Q: What does HSE06 hybrid DFT give for hydrogen at an interstitial site (H_i) in zinc-blende CSi (3C polytype, charge 0, spin 1/2, about Cs symmetry, nucleus: C with 4 Si at 1.88 to 1.89 Å, 3.56 Å from the atom with the most spin, mean of 3 alike) (remark: this charge is never the stable one; the cell is far too small for this state)?
A: The A(¹³C) principal value (smallest in magnitude) is 22.8 MHz, the middle principal component of the carbon-13 HFC tensor (ordered by magnitude) is 22.8 MHz, the principal ¹³C hyperfine coupling constant of largest magnitude is 23.1 MHz and the core contribution to A_iso(¹³C) is 0.72 MHz.